Simulation summary

crystal  space group  case  method  remark  result
Sc$_6$ZnGeN$_8$  P$\bar{4}$2m  neutral Zn-on-Sc antisite defect (ZnSc) (site 3 of 3), 32-atom supercell  hybrid DFT (HSE06)  -  theoretical gap between filled and empty levels 0.000 eV
In$_7$PAs$_4$Sb$_2$  R3m  neutral In vacancy (VIn) (site 3 of 7), 42-atom supercell  hybrid DFT (HSE06)  -  theoretical gap between filled and empty levels 0.000 eV
Sb$_2$Se$_3$  P2$_1$/m  Br dopant on a Se site (BrSe) (site 3 of 3), 1/24 substitution  hybrid DFT (HSE06)  -  theoretical gap between filled and empty levels 0.000 eV
LiH$_2$SeI  Pmma  neutral H self-interstitial (H$_{\mathrm{i}}$), 40-atom supercell  DD-RSH-CAM  -  theoretical gap between filled and empty levels 3.073 eV; net spin moment of the cell 1 μB; largest spin moment on one atom 0.454 μB
Mg2CdZn4O7  Cm  neutral Mg vacancy (site 1 of 2), 28-atom cell  HSE12s  -  theoretical gap between filled and empty levels 0.727 eV; net spin moment of the cell 2 μB; largest spin moment on one atom 0.718 μB
In$_3$Al$_3$PSb$_5$  P3m1  neutral P-on-Sb antisite defect (PSb) (site 2 of 5), 36-atom supercell  WC  -  theoretical gap between filled and empty levels 0.000 eV
WSTe  P-6m2  neutral W vacancy (next to 6 S), 24-atom cell  r²SCANh  doubtful: the moment doesn't fit the electron count, so bands are partly filled on this k-mesh  theoretical gap between filled and empty levels 0.000 eV; net spin moment of the cell 1 μB; largest spin moment on one atom 0.077 μB
Sc$_4$CSn$_2$  I4/mmm  Si dopant on a C site (SiC), 1/5 substitution  CAM-B3LYP  -  theoretical gap between filled and empty levels 0.000 eV
BeCu$_2$SiTe$_4$  I$\bar{4}$2m  -  DFT-LDA  -  theoretical gap between filled and empty levels 0.000 eV
CaMn$_2$Bi$_2$  P$\bar{3}$m1  Ag dopant on a Mn site (AgMn), 1/12 substitution  DFT (PBEsol)  doubtful: the moment doesn't fit the electron count, so bands are partly filled on this k-mesh  theoretical gap between filled and empty levels 0.000 eV
half-Heusler NbIrGe  F-43m  neutral Ir-on-Ge antisite, 48-atom cell  hybrid DFT (HSE06)  doubtful: the run may have ended in a false, metastable or unconverged electronic or spin state  theoretical gap between filled and empty levels 0.000 eV
Sn$_7$Ge$_6$Si$_3$  Pm  neutral Ge vacancy (VGe) (site 4 of 6), 32-atom supercell  optB88-vdW  -  theoretical gap between filled and empty levels 0.000 eV
In$_4$Ga$_2$B$_2$As$_7$N  Cm  mid pair  DFT (PBEsol)  -  theoretical gap between filled and empty levels 0.000 eV
PtS  P4$_2$/m  Ir dopant on a Pt site (IrPt) (site 1 of 3), 1/16 substitution  DFT (r2SCAN)  -  theoretical gap between filled and empty levels 0.153 eV
beta-MoSi$_2$  -  Fe dopant on a Mo site (FeMo), 1/9 substitution  HSE12s  -  theoretical gap between filled and empty levels 0.000 eV; net spin moment of the cell 2 μB; largest spin moment on one atom 3.031 μB
chalcopyrite CuBSe$_2$  I$\bar{4}$2d  Ru dopant on a Cu site (RuCu), 1/8 substitution  DD-r²SCANH  -  theoretical gap between filled and empty levels 0.000 eV
Sb4Te2S  R-3m  neutral S vacancy, 28-atom cell  MS0  -  theoretical gap between filled and empty levels 0.000 eV
kesterite Cu$_2$ZnSnSe$_4$  -  Lu dopant on a Sn site (LuSn), 1/4 substitution  hybrid DFT (HSE06)  -  theoretical gap between filled and empty levels 0.000 eV
stannite Cu2ZnGeS4  I-42m  W substituting for Zn, 1 in 4  hybrid DFT (HSE06)  -  theoretical gap between filled and empty levels 0.000 eV; largest spin moment on one atom 1.151 μB
SnGe2Si13  Cm  -  DFT (PBEsol)  -  theoretical gap between filled and empty levels 0.000 eV
ZrSe2I2  -  As substituting for Se (site 1 of 2) in a sheet, 1 in 12  DFT (PBEsol)  -  theoretical gap between filled and empty levels 0.247 eV
Si5Ge4Sn  C2  Sb substituting for Sn, 16.7% Sb  vdW-DF3-opt2  -  theoretical gap between filled and empty levels 0.000 eV
LiAuP$_2$  Cc  Pd dopant on an Au site (PdAu), 1/10 substitution  r²SCAN+SOC  -  theoretical gap between filled and empty levels 0.000 eV
In$_5$Ga$_2$P$_3$As$_4$  Cm  neutral In vacancy (VIn) (site 2 of 5), 42-atom supercell  DFT (r2SCAN)  doubtful: the moment doesn't fit the electron count, so bands are partly filled on this k-mesh  theoretical gap between filled and empty levels 0.000 eV